Simulation summary

r²SCAN run on InP [F-43m], ordered alloy with Si on 1 of 8 In sites, neutral In7SiP8 cell of symmetry F-43m, in tension along [111], other stresses relaxed finished: transverse strain (perpendicular to the load and to [1-10], at 15% tensile strain) = -2.8 %, transverse strain (perpendicular to the load and to [1-10], at 15.6% tensile strain) = -2.8 %, transverse strain (perpendicular to the load and to [1-10], at 16.2% tensile strain) = -2.8 %, transverse strain (perpendicular to the load and to [1-10], at 17.5% tensile strain) = -2.9 %, transverse strain (perpendicular to the load and to [1-10], at 20% tensile strain) = -2.8 %, transverse strain (perpendicular to the load and to [1-10], at 22.5% tensile strain) = -2.8 %